First-principles data

Crystal & Symmetry & Case & Theory & Remark & WF [eV] \\
\hline
NbNi8 & - & thin (100)-oriented layer, slab thickness ca. 11 Å, Miller indices {110} in the underlying cubic lattice, Cu substitution at the outermost Ni positions & r²SCAN & doubtful & 4.71 \\
Sc3CAs & Cmcm & (100) surface, 7.1 Å film & vdW-DF2 & - & 2.83 \\
Sr3PdCu(010) surface & P21/m & 8.3 Å thick film & LDA & - & 1.85 \\
TiPt2Zn2 & C2/m & (100) surface, 9.2 Å film & vdW-DF-C09 & - & 3.80 \\
La2Pd6Sn(10-10) surface & P-3m1 & 9.9 Å thick film & rev-vdW-DF2 & - & 3.48 \\
HfPd2Au6 & - & thin (100)-oriented layer, slab thickness of about 12 Å, indexed in the ordered cell, Au atoms nearest the surface replaced with Ag & PBEsol & - & 4.40 \\
Pt3Ge2Si2(001) surface & C2/m & 14.9 Å thick film & PBEsol & - & 4.63 \\
Hf3TiP4(11-20) surface & P3m1 & 7.2 Å thick film & PBEsol & - & 4.16 \\
NaCuZrTe3(001) surface & Pnma & 10.8 Å thick film & PBEsol & - & 4.43 \\
In2Te(010) surface & Cmcm & 19.4 Å thick film & r2SCAN+SOC & doubtful & 4.47 \\
Zr4GaSi(101) surface & P4/mcc & 6.2 Å thick film & r2SCAN+SOC & - & 3.41 \\
Fe2Ni7(0001) surface & P-31m & 12.0 Å thick film & PBEsol & - & 5.09 \\
Y4AsTe3(100) surface & I4/mmm & 9.0 Å thick film & N12 & - & 2.66 \\
ZrRhGa(10-10) surface & P-62m & 6.2 Å thick film & vdW-DF2 & - & 4.21 \\
YGa3Al2 & P-3m1 & (11-20) surface, 9.0 Å film & r2SCAN+SOC & - & 3.92 \\
Zn2Al3 & P-3m1 & (10-10) surface, 9.7 Å film & LDA & - & 4.29 \\
IrCoNi2Al4(100) surface & I4mm & 4.0 Å thick film & PBEsol & - & 4.89 \\
V2Pd(100) surface & P4/nmm & 5.9 Å thick film & r²SCAN & doubtful & 3.92 \\
AlBAs2(100) surface & P-4m2 & 5.5 Å thick film & HSE06 & doubtful & 5.21 \\
TaMnCo2(110) surface & Fm-3m & 6.2 Å thick film & HSE06 & doubtful: the result may owe much to the strain of another method's geometry & 4.68 \\
Zr6Ga2Al & - & (10-10) film, about 13 Å thick (on the ordered crystal's own axes), with Zn for the outermost Ga & HSE06 & - & 3.59 \\
CrIrCo2 & Cmcm & (001) surface, 4.0 Å film & PBEsol & doubtful & 5.18 \\
NbSn2(101) surface & I4/mcm & 8.6 Å thick film & LDA & - & 4.55 \\
Rb2NbF2Br4(110) surface & C2/m & 5.9 Å thick film & v2-sregTM & doubtful: a missing or small moment may come from starting with too little spin, or none & 4.22 \\